Computed values

SiSeS (space group I2₁2₁2₁) / LAK (remark: doubtful: it includes the strain energy of another functional's geometry) / energy of mixing from SiS2 and SiSe2 in the I-42d structure 8.514 meV/atom